DFT results

formula  space group  case  theory  remark  surface formation energy [J/m^2]
tetragonal ordered Zr0.5Ti0.5O2  P-421m  (100) face, 9.4 Å thick film  rSCAN  doubtful: it includes the strain energy of another functional's geometry  1.04
cubic VMo  Fd-3m  (110) face, 4.3 Å thick film  PET-OMAD-S (machine-learned potential)  -  2.81
RuIr2Cu2Al4  I-4m2  (100) surface, 6.1 Å film  HSE06 hybrid DFT  doubtful: it includes the strain energy of another functional's geometry  0.53
orthorhombic EuFeO3  Pnma  (100) face, 8.0 Å thick film  DFT (PBEsol)  not the ground state  1.06
rhombohedral BaSrPtZn  R3m  (11-20) face, 8.9 Å thick film  DFT (PBEsol)  -  0.60
SrHfPt  P4/nmm  (100) surface, 11.7 Å film  rev-vdW-DF2  doubtful: it includes the strain energy of another functional's geometry  1.26
rhombohedral Sc4Co2Cu  R-3m  (10-11) face, 11.2 Å thick film  PET-OMat-S (machine-learned potential)  -  1.35
Li2BaSrSb2  P-3m1  (11-20) surface, 9.7 Å film  r2SCAN meta-GGA  -  0.62
tetragonal La4AgAl  P4/mmm  (110) face, 10.9 Å thick film  vdW-DF3-opt2  doubtful: it includes the strain energy of another functional's geometry  0.92
rhombohedral In3Al2PSb4  R3m  (11-20) face, 4.4 Å thick film  PET-MAD-S 1.6 (machine-learned potential)  -  0.45
rhombohedral Cd3Zn2SSe4  R3m  (11-20) face, 4.1 Å thick film  optPBE-vdW  doubtful: it includes the strain energy of another functional's geometry  0.35
hexagonal HfTiGe  P-62m  (10-10) face, 18.2 Å thick film  HSE06 hybrid DFT  doubtful: it includes the strain energy of another functional's geometry  2.45
orthorhombic Pd8AgZn2  Immm  (001) face, 11.9 Å thick film  PET-OMat-S (machine-learned potential)  -  1.41
rhombohedral AgCrTe2  R-3m  (10-10) face, 3.4 Å thick film  DFT (PBEsol)  -  0.58
tetragonal Fe3PtNi3  I4mm  (100) face, 5.1 Å thick film  HSE06 hybrid DFT  doubtful: it includes the strain energy of another functional's geometry  1.94
orthorhombic Pd8CuGe2  Immm  (001) face, 17.2 Å thick film  PET-OMat-S (machine-learned potential)  -  1.29